DFT results

N12-SX gives Lu3ZnN [P4/mmm] a calculated energy gap of 0.00 eV.
HSE06 predicts that Ba₄P₂S [Fd3̄m] has a calculated energy gap of 1.80 eV.
HSE06 gives intermetallic TiRhCu₄ [F4̄3m] a calculated energy gap of 0.00 eV.
RS-DDH predicts that C₆H₉BF₃NO [P2₁/c] has a calculated energy gap of 6.78 eV.